DFT results

r2SCAN predicts that BaAu5 (space group P6/mmm) (remark: doubtful) has a density of states within about 0.2 eV of the Fermi level of 0.396 states/eV per atom. rMS-RPBEl predicts that tetragonal V₂N (space group #141) has a density of states within about 0.2 eV of the Fermi level of 0.867 states/eV per atom.